Calculated properties

With r²SCAN, we obtain for a two-dimensional crystal of WMo$_4$S$_{10}$ [Cm] (thickness of 2 layers) (remark: doubtful) an ionisation energy of 5.63 eV.
With r²SCAN, we obtain for the (010) surface of ScHf2Zr3N6 [C2/m] (4.8 Å film) a DOS within ~0.2 eV of E$_F$ of 0.568 states/eV per atom.
Calculations on the (001) surface of Ir$_6$CoGa$_5$ [Immm] (6.4 Å thin film) with HSE yield a spin polarisation in the vicinity of the Fermi level of 3.00 %.
Calculations on the point defect Bi$_{Ca}$ in CsCaHF$_2$ [P4/mmm] (1 out of 6) with HSE yield a ΔE$_{sub}$ of 6.42 eV.
With MS1, we obtain for RbTl$_2$ClBr$_2$ [Cm] (remark: doubtful: it includes the strain energy of another functional's geometry) a formation energy referenced to the P$\bar{3}$m1 phases of Tl$_3$ClBr$_2$ and Rb$_3$ClBr$_2$ of 0.585 meV/atom.
With HSE, we obtain for the (001) surface of α-PbCl2-type MnF$_2$ (13.7 Å thin film) (remark: not the ground state) a maximum spin magnetic moment on a single atom of 4.426 μ_B.
Calculations on AuCu$_6$Sn$_5$ [P$\bar{6}$m2] with GGA-PBEsol yield a DOS within ~0.4 eV of E$_F$ of 0.371 states/eV per atom.
Calculations on La$_2$Y$_2$BiSb [Imma] with HSE yield an isotropic aggregate V$_P$ of 3.952 km s⁻¹, a shear sound speed (polycrystalline) of 2.312 km s⁻¹ and a Θ$_D$ (elastic) of 240.8 K.
With r²SCAN, we obtain for the point defect Se$_{As}$ (site 1 of 3) in Ga$_8$PAs$_7$ [Fmm2] (1 out of 21) a lattice constant a of 8.004 angstrom, a unit-cell parameter b of 16.02 angstrom, a lattice constant c of 11.31 angstrom, a mean dopant–neighbour distance over the 4 closest atoms of 2.566 angstrom and a lattice volume change on a per-atom basis of 1.169 %.
With PET-MAD-S 1.6 (machine-learned potential), we obtain for RaSrCdSb2 [Cmc21] a Voigt–Reuss–Hill shear modulus of 18.98 GPa, a polycrystalline Young's modulus (Hill) of 47.69 GPa, a Poisson's ratio (Hill) of 0.257, an isotropic aggregate V$_P$ of 3.099 km s⁻¹, a shear sound speed (polycrystalline) of 1.774 km s⁻¹ and a Θ$_D$ (elastic) of 176.3 K.
Calculations on the (100) surface of VMo$_4$ [C2/m] (12.6 Å thin film) with r2SCAN+SOC yield a DOS within ~0.2 eV of E$_F$ of 0.666 states/eV per atom.
Calculations on a thin (010)-oriented layer of KLi$_2$Sb (slab thickness of about 14 Å, surface indexed in the ordered cell) with HSE yield an electron affinity (EA) of 1.72 eV.
Calculations on the point defect Hg$_{Zn}$ (site 2 of 6) in CdZn$_6$S$_7$ [R3m] (1 out of 18) with B1WC yield a calculated width of the largest electronic gap close to E$_F$ of 2.522 eV and a calculated HOMO-LUMO gap of 2.522 eV.
With MACE-MPA-0 (machine-learned potential), we obtain for YMn2Si(11-20) surface [R3m] (5.8 Å film) a surface energy γ of 1.70 J/m^2.
Calculations on the (110) surface of GaAlBi$_2$ [I$\bar{4}$2d] (9.0 Å thin film) with MS-B86bl yield an ionisation energy of 4.14 eV.
With r2SCAN+D3(BJ), we obtain for a two-dimensional crystal of Hf$_2$VS$_4$Te$_2$ a DOS within ~0.4 eV of E$_F$ of 0.284 states/eV per atom, a spin polarisation in the vicinity of the Fermi level of 65.94 % and a maximum spin magnetic moment on a single atom of 1.603 μ_B.